Calculated properties

Task: estimate the BLYP result for orthorhombic Ga₂Mg₅Ca in Immm, orthorhombic (remark: doubtful: it includes the strain energy of another functional's geometry).
Answer: ΔH_f -0.23 eV/atom

Q: What does r2SCAN give for monoclinic Ga₂Ni₄La₂Ca(010) in C2/m, monoclinic (4.1 Å thick layer)?
A: The γ_surf is 1.12 J/m².

Q: What does BLYP give for a neutral Co vacancy (10-fold site) in CaCo6Sb4 in P-6m2 (33-atom cell, from the pure elements) (remark: doubtful: it includes the strain energy of another functional's geometry)?
A: The formation energy E_f is -0.52 eV.

Task: estimate the LDA result for a neutral Na monovacancy (V_Na) in tetragonal AgNa₂Cl₃ in I4/mmm, tetragonal (30-atom supercell).
Answer: theoretical width of the largest electronic gap close to E_F 2.309 eV and theoretical HOMO-LUMO gap 0.000 eV

Task: estimate the PET-OMat-S (machine-learned potential) result for a neutral Te monovacancy (V_Te) (5-fold site) in tetragonal LaCa₆Te₈ in I4/mmm, tetragonal (supercell size: 30 atoms, reference: pure elements).
Answer: formation energy E_f 0.92 eV

Task: estimate the HISS result for Ga5SbAs2Se3 in Pmm2.
Answer: theoretical band-gap energy 1.40 eV

Task: estimate the PBEsol result for O-site N (N_O) in cubic ZnMg₃O₄ in P4̄3m, cubic (1 of 16 replaced).
Answer: total spin moment per cell 0.998 μ_B and maximum local spin moment 0.470 μ_B

Q: What does HSE06+D3(BJ) give for Te-site Sn (Sn_Te) in rhombohedral PtTe in R3̄m, rhombohedral (1 of 14 replaced)?
A: The near-Fermi-level density of states (DOS, window half-width ≈ 0.4 eV) is 0.371 states/eV per atom.

Task: estimate the r2SCAN result for a neutral Te-on-Ge antisite in La4GePTe2 in P2/m (32-atom cell, from the pure elements).
Answer: formation energy E_f -1.39 eV

Task: estimate the r2SCAN result for AuCu3-type Sn₃U(111) (5.2 Å thick layer) (remark: not the ground state; doubtful).
Answer: near-Fermi-level density of states (DOS, window half-width ≈ 0.2 eV) 0.564 states/eV per atom and maximum local spin moment 2.662 μ_B

Q: What does PBEsol give for Pt-site Ag (Ag_Pt) (site 2 of 3) in tetragonal PtS in P4₂/m, tetragonal (1 of 16 replaced)?
A: The substitution energy E_sub is 0.97 eV.

Q: What does HSE06 give for orthorhombic ZnSr₂PAs(110) in Cmc2₁, orthorhombic (16.3 Å thick layer)?
A: The theoretical minimum direct energy gap is 1.282 eV.

Q: What does rev-vdW-DF2 give for the (11-20) surface of LiAuH2 in R-3m (14.1 Å film)?
A: The ionisation energy is 5.04 eV.

Task: estimate the LDA result for orthorhombic Cu₂GeS₂Se(010) in Imm2, orthorhombic (11.2 Å thick layer) (remark: doubtful: it includes the strain energy of another functional's geometry).
Answer: γ_surf 0.64 J/m²

Task: estimate the SevenNet-0+D3(BJ) (machine-learned potential) result for rhombohedral Ti₂ZrHfMg₄O₁₂ in R3, rhombohedral.
Answer: ΔH_f -3.12 eV/atom

Task: estimate the r2SCAN+D3(BJ) result for HfSn2S6 in P-31m.
Answer: V/N 23.1 Å³ per atom